1. InP (space group F-43m), N on P's site at the P core of the 90° Shockley partial, Burgers vector 1/6⟨112⟩, line along ⟨110⟩, glide plane (111), core structure: glide set, with the double-period reconstruction, one defect per 16.7 Å of line: r2SCAN shortest bond length of N at the dislocation core in the 0 charge state 2.19 Å, Löwdin Q(N), core site, charge state 0 -0.83 e, lowest-energy site to core center distance (q = 0) 4.2 Å, ΔV/V (Voronoi) of its most favorable site in the clean core (q = 0) -5.9 %
2. silicon carbide (space group P63mc, #186), interstitial N at the core of the basal 30° Shockley partial dislocation with C core atoms, 4H polytype, Burgers vector 1/3⟨1-100⟩, line along ⟨11-20⟩, glide plane (0001), core structure: glide set, with its core atoms paired along the line, one defect per 12.3 Å of line: r2SCAN d_min(N–X) in bulk, X = any neighboring atom, charge state 0 1.38 Å, Lowdin charge of N, bulk defect in charge state 0 -0.73 e, Hirshfeld moment on the N atom in the bulk crystal (q = 0) 0.10 μB, relaxation volume in the bulk, charge state 0 11.5 Å³